AgS2 [Fmmm], Cd_Ag, 1 out of 10
functional: rVV10
N(E) within ~0.4 eV of E_F: 0.228 states/eV per atom

LaPd4Sn6 [I-42m]
functional: HISS
N(E) within ~0.4 eV of E_F: 0.387 states/eV per atom

Fe2Pt2PdMn2Ni [C2/m]
functional: r2SCAN meta-GGA
remark: doubtful: it relaxed to a cell whose proportions differ from the given one's by over 8%
N(E) within ~0.4 eV of E_F: 0.561 states/eV per atom
degree of spin polarisation around E_F: -55.26 %
max. atomic spin moment m_s: 4.015 μB
enthalpy of mixing ΔH_mix from the C2/m end members Fe2Pt2PdNi3 and Fe2Pt2PdMn3: -62.47 meV atom⁻¹

Sn2Zn2Ca [P4/nmm], neutral Zn_Sn (4-fold site), 30-atom simulation cell
functional: r2SCAN meta-GGA
N(E) within ~0.4 eV of E_F: 0.230 states/eV per atom

PtRhSr2N [P4/mmm]
functional: r2SCAN meta-GGA
N(E) within ~0.4 eV of E_F: 0.352 states/eV per atom

V2MgO4 [P3m1], Sn_V (site 6 of 6), 1 out of 12
functional: MS0
remark: doubtful: the cell isn't fully relaxed
N(E) within ~0.4 eV of E_F: 0.388 states/eV per atom
degree of spin polarisation around E_F: 97.92 %
net spin magnetic moment per cell: 21 μB
max. atomic spin moment m_s: 1.843 μB

hexagonal close-packed Ni
functional: r²SCAN-L
N(E) within ~0.4 eV of E_F: 1.595 states/eV per atom
degree of spin polarisation around E_F: -72.72 %
max. atomic spin moment m_s: 0.616 μB
experiment: Ni (fcc, Fm-3m): ordered moment 0.6 μB (for Ni, 0 K, neutron diffraction)

WRb2ClI3Br2 [Cm]
functional: r2SCAN meta-GGA
N(E) within ~0.4 eV of E_F: 0.806 states/eV per atom

La6AlBi [P4/mmm], neutral Bi vacancy, 32-atom cell
functional: DFT (PBEsol)
N(E) within ~0.4 eV of E_F: 1.276 states/eV per atom

Tl9Pd13 [P-3m1], neutral V_Pd (site 1 of 4), 44-atom simulation cell
functional: r2SCAN meta-GGA
N(E) within ~0.4 eV of E_F: 0.358 states/eV per atom

SnCuZr [Pnma]
functional: r2SCAN meta-GGA
N(E) within ~0.4 eV of E_F: 0.420 states/eV per atom

AlZr3S [Cmcm]
functional: DFT (PBEsol)
N(E) within ~0.4 eV of E_F: 0.696 states/eV per atom

Co2B [I4/mcm], Sb_Co, 1 out of 16
functional: DFT (PBEsol)
N(E) within ~0.4 eV of E_F: 0.957 states/eV per atom
degree of spin polarisation around E_F: -41.79 %
max. atomic spin moment m_s: 1.244 μB

Mn2NbS6, two-dimensional structure
functional: r²SCAN+rVV10
N(E) within ~0.4 eV of E_F: 0.339 states/eV per atom
degree of spin polarisation around E_F: -41.76 %
max. atomic spin moment m_s: 2.870 μB

TiTa2Si3C6 [P3m1]
functional: SG4
N(E) within ~0.4 eV of E_F: 0.307 states/eV per atom

AlY4Se2 [P21/m], neutral V_Y (next to 2 Al and 2 Se), 28-atom simulation cell
functional: MVS
N(E) within ~0.4 eV of E_F: 0.619 states/eV per atom

GaIn5Mg4 [P-1]
functional: r2SCAN meta-GGA
N(E) within ~0.4 eV of E_F: 0.365 states/eV per atom

AlTi2C MAX phase, Sn_Al, x_Sn = 12.5%
functional: optB88-vdW
N(E) within ~0.4 eV of E_F: 0.399 states/eV per atom

AgAl2Te4 [P-42m], neutral N interstitial, 28-atom cell
functional: WC
N(E) within ~0.4 eV of E_F: 0.375 states/eV per atom

W3Nb2Si3C8 [P3m1], In_Nb (site 1 of 2), x_In = 12.5%
functional: HSE06 hybrid DFT
N(E) within ~0.4 eV of E_F: 0.328 states/eV per atom

Ru6TaHf5 [Immm]
functional: r2SCAN meta-GGA
N(E) within ~0.4 eV of E_F: 0.437 states/eV per atom

TiWC2 [P31m]
functional: DFT (PBEsol)
N(E) within ~0.4 eV of E_F: 0.462 states/eV per atom
G_H: 83.67 GPa
Hill-averaged Young's modulus: 226.2 GPa
elastic stiffness constant C11: 309.4 GPa
elastic stiffness constant C12: 204.1 GPa
elastic stiffness constant C13: 205.7 GPa

Hf2Sc7 [P-31m], neutral H_i, 27-atom simulation cell
functional: r2SCAN meta-GGA
N(E) within ~0.4 eV of E_F: 1.421 states/eV per atom

SnGaMg5 [P4/mmm], Zn_Ga, 1 out of 8
functional: r²SCAN+SOC
remark: doubtful
N(E) within ~0.4 eV of E_F: 0.250 states/eV per atom

Mg3Ag2Y2 [C2/m]
functional: r²SCAN+D3(BJ)-ATM+SOC
N(E) within ~0.4 eV of E_F: 0.606 states/eV per atom

Co2FeAl [Fm-3m], Pd substituting for Co, 1 in 16
functional: r2SCAN meta-GGA
N(E) within ~0.4 eV of E_F: 0.238 states/eV per atom
degree of spin polarisation around E_F: 42.34 %
net spin magnetic moment per cell: 41 μB
max. atomic spin moment m_s: 2.957 μB

Cu2MgBa [P63/mmc], Mn_Cu, 1 out of 16
functional: r2SCAN meta-GGA
N(E) within ~0.4 eV of E_F: 0.520 states/eV per atom
degree of spin polarisation around E_F: -7.54 %
max. atomic spin moment m_s: 4.283 μB

PdLa4PSeS [P2/m]
functional: r2SCAN meta-GGA
N(E) within ~0.4 eV of E_F: 0.636 states/eV per atom
G_H: 31.48 GPa
Hill-averaged Young's modulus: 82.41 GPa
enthalpy of mixing ΔH_mix from the P2/m end members La4PdPS2 and La4PdPSe2: 1.530 meV atom⁻¹
VRH Poisson's ratio: 0.309
aggregate compressional wave velocity V_P: 4.340 km/s

Ag3SrSe3 [R-3]
functional: DFT (PBEsol)
N(E) within ~0.4 eV of E_F: 0.643 states/eV per atom

RhMn3Nb2 [P63/mmc], neutral Nb_Rh, 36-atom simulation cell
functional: MS-B86bl
N(E) within ~0.4 eV of E_F: 1.084 states/eV per atom

WOI3 [P42/mnm]
functional: r2SCAN meta-GGA
N(E) within ~0.4 eV of E_F: 0.579 states/eV per atom

ZnLa2Ca [P4mm], neutral V_Zn, 32-atom simulation cell
functional: r2SCAN meta-GGA
N(E) within ~0.4 eV of E_F: 1.123 states/eV per atom